DFT results

Ga on Si's site near the interface of Si3N4 on the polar faces of Al0.25Ga0.75N, 4.0 Å into the amorphous Si3N4 from interface 1, the metal face, (0001), of Al0.25Ga0.75N against Si3N4, at a site bonded to 4 N by HSE06 hybrid DFT (remark: one site in one model; a metastable level; the glass itself may hold the carrier; this method missed its lab check) => transition level above valence band of Al0.25Ga0.75N (0/-1) 0.99 eV, transition level below conduction band of Al0.25Ga0.75N (0/-1) 2.74 eV, transition level above valence band of amorphous Si3N4 (0/-1) 0.41 eV, transition level below conduction band of amorphous Si3N4 (0/-1) 4.03 eV
nitrogen vacancy near the interface of (0001)-oriented Al0.25Ga0.75N with Al2O3, 3.5 Å into the Al0.25Ga0.75N from interface 2, the N face, (000-1), of Al0.25Ga0.75N against Al2O3, at a site bonded to 4 Ga by r2SCAN meta-GGA (remark: one site in one model; a metastable level in HSE06; not converged with the cell's size; the same calculation in HSE06 missed its lab check) => transition level above valence band of Al0.25Ga0.75N (+3/+2) 0.58 eV
H_i at the SiO2/Al0.25Ga0.75N interface for both polarities of Al0.25Ga0.75N, 4.8 Å into the Al0.25Ga0.75N from interface 2, the N face, (000-1), of Al0.25Ga0.75N against SiO2, bonded to 1 N at charge +1, bonded to 3 Al at charge -1 by HSE06 hybrid DFT (remark: one site in one model; this method missed its lab check) => transition level above valence band of Al0.25Ga0.75N (+1/-1) 2.74 eV, transition level below conduction band of Al0.25Ga0.75N (+1/-1) 0.98 eV, transition level above valence band of amorphous SiO2 (+1/-1) 3.68 eV, transition level below conduction band of amorphous SiO2 (+1/-1) 3.79 eV